| formula | symmetry | system | method | remark | result |
|---|---|---|---|---|---|
| monoclinic Sn6InGe23C6 | Cm | - | r2SCAN+rVV10 | - | DOS near E_F (about ±0.4 eV) 0.112 states/eV per atom |
| hexagonal BaPtZn | P63/mmc | neutral missing platinum atom, pure-element reservoirs, 24-atom supercell | HSE | doubtful: it includes the strain energy of another functional's geometry | formation energy E_f 2.04 eV |
| tetragonal TaPt8 | I4/mmm | (110) facet, 11.8 Å thick | r²SCAN | - | DOS near E_F (about ±0.2 eV) 0.943 states/eV per atom |
| monoclinic Cd2HgSeTe2 | Cm | neutral missing cadmium atom (next to 2 Se and 2 Te), supercell size: 36 atoms | HSE | - | calculated max. energy gap near E_F 0.996 eV; calculated gap between the highest occupied and lowest unoccupied levels 0.000 eV |
| tetragonal YB4 (yttrium tetraboride) | P4/mbm | indium incorporated on the yttrium sublattice, substituted fraction x = 1/8 | HSE | - | substitutional energy 5.66 eV |
| monoclinic TiMnO4 | P21/c | neutral missing titanium atom, supercell size: 36 atoms | PBEsol+DMFT | - | largest local d moment surviving at long times in the paramagnet 2.900 μ_B; maximum equal-time d-shell moment 3.122 μ_B |
| tetragonal BaAu2GaSi | P4/nmm | - | MACE-MPA-0 (machine-learned potential) | - | C44 37.48 GPa; isotropic Poisson ratio (VRH) 0.315; v_L (polycrystal) 3.408 km/s; aggregate shear-wave velocity V_S 1.772 km/s; θ_D from the mean sound velocity 208.4 K |
| orthorhombic Hf3TaNi2 | Fmm2 | (110) facet, 6.6 Å thick | BEEF-vdW | - | work function Φ 4.02 eV |
| YLuTa2O8 | C2 | neutral O vacancy (site 4 of 4), 24-atom cell, from the pure elements | r²SCAN | - | formation energy E_f 6.74 eV |
| tetragonal Rb2Al3 | I4/mmm | - | HSE | - | calculated VBM–CBM gap 0.36 eV |
| RbMn3Cr2S8 | C2/m | - | SevenNet-l3i5 (machine-learned potential) | - | aggregate shear-wave velocity V_S 2.518 km/s; θ_D from the mean sound velocity 306.2 K |
| tetragonal ordered W0.75Mo0.25 | P4/mmm | neutral hydrogen at an interstitial site, pure-element reservoirs, 32-atom supercell | HSE | doubtful: it includes the strain energy of another functional's geometry | formation energy E_f 0.70 eV |
| hexagonal BaPtCu | P-6m2 | neutral boron at an interstitial site, pure-element reservoirs, 24-atom supercell | rMS-RPBEl | doubtful: it includes the strain energy of another functional's geometry | formation energy E_f 1.25 eV |
| hexagonal Laves phase YbOs2 | - | neutral missing osmium atom (6-fold site), Yb-rich environment, 36 atoms per supercell | HSE | doubtful: it includes the strain energy of another functional's geometry | formation energy E_f 2.96 eV |
| CoTeS | - | B substituting for S in a sheet, 1 in 12 | r²SCAN | - | substitutional energy 2.47 eV |
| orthorhombic Mn3FePdNi5 | Pmm2 | - | SevenNet-l3i5 (machine-learned potential) | doubtful: it relaxed to a cell whose proportions differ from the given one's by over 8% | formation energy from the elements -0.05 eV per atom |